At the TASK level, substitutional La at the Si site near the interface between SiO2 and the polar faces of 4H-SiC (interface 2: SiO2 on C-face 4H-SiC(000-1), depth in SiC: 0.9 Å, nearest neighbors of site: 4 C) (remark: one site in one model; one charge is only metastable; includes a wider rearrangement of the stack; not converged with the cell's size; its depth differs with its charge) shows a transition level above valence band of 4H-SiC (-2/-3) of -0.33 eV.
At the HISS level, substitutional C on the Si site near the Al2O3/4H-SiC(0001) interface (1.0 Å into 4H-SiC from interface 1, the Si face (0001) against Al2O3, site bonded to 3 C + 1 O) (remark: one site in one model; one charge is only metastable; includes a wider rearrangement of the stack; the same calculation in HSE06 missed its lab check) shows a transition level above valence band of 4H-SiC (0/-1) of 3.99 eV.